With r²SCAN, we obtain for NiPt2Zn8 (Immm, no. 71) an occupation n_3d per Ni atom of 9.1, a DOS-weighted average of E − EF over occupied Ni 3d states of -1.83 eV, an occupation n_5d per Pt atom of 9.4, a DOS-weighted average of E − EF over occupied Pt 5d states of -3.66 eV, an occupation n_3d per Zn atom of 10 and a DOS-weighted average of E − EF over occupied Zn 3d states of -7.64 eV.
Calculations on CdCuF6Zn (C2/c, no. 15) with r2SCAN+U yield an occupation n_2p per F atom of 5.8 and a fluorine 2p band centre (filled states only, valence band top at zero) of -3.11 eV.